DFT results

formula  case  theory  remark  result
wurtzite AlN (10-10) slab model (space group P63mc, 6 cation layers, no substrate)  2 by 1 cell, each surface having taken up 2 H2O for every 31 Å²  r2SCAN+rVV10  not checked against measurements  ⟨dM–N⟩ for surface μ_4-N 1.89 angstrom; average Bader charge on surface N atoms bonded to 4 cations -2.41 e; average metal–NH bond length of surface μ_3-NH 1.90 angstrom; average Bader charge of surface NH bonded to 3 cations -1.62 e; mean cation–NH2 bond distance for 1-fold coordinated NH2 at the surface 1.81 angstrom; average Bader charge on surface NH2 species coordinated to 1 metal atom -0.77 e
free-standing (001) slab of tetragonal (P42/nmc) HfO2 with 6 cation layers  hkl for a 3.6 × 3.6 × 5.2 Å cell, surface substitution of 1 × (2 N for 3 O) per 25 Å² cell per side  r2SCAN+rVV10  not checked against measurements; the film left that phase as it relaxed, and what it became depends on the search  ⟨dM–N⟩ for surface μ_4-N 2.17 angstrom; average Bader charge on surface N atoms bonded to 4 cations -1.72 e; ⟨dM–O⟩ for surface μ_2-O 2.01 angstrom; average Bader charge on surface O atoms bonded to 2 cations -1.28 e